Simulation summary

alpha-quartz SiO<sub>2</sub>, Au interstitial, charge 0, spin 1/2, about C1 symmetry, nucleus: O with 2 Si at 1.61 to 1.71 Å, 2.51 Å from the atom with the most spin / DD-PBE0 on HSE06 geometries (remark: this charge is never the stable one) / ¹⁷O isotropic hyperfine coupling constant: -97.6 MHz / ¹⁷O anisotropic hfi parameter (A∥ − a)/2: -24.1 MHz / C<sub>Q</sub>(¹⁷O): -4.91 MHz / local spin population from Voronoi analysis: 0.147 electrons
baddeleyite-type HfO<sub>2</sub>, La replacing Hf next to an O vacancy, charge 0, spin 1/2, on the O site with 3 Hf at a mean 2.08 Å, about C1 symmetry, nucleus: O with 4 Hf at 2.12 to 2.29 Å, 2.12 Å from the atom with the most spin / DD-PBE0 on HSE06 geometries / ¹⁷O isotropic hyperfine coupling constant: -18.8 MHz / ¹⁷O anisotropic hfi parameter (A∥ − a)/2: -1.99 MHz / C<sub>Q</sub>(¹⁷O): -1.00 MHz / local spin population from Voronoi analysis: 0.015 electrons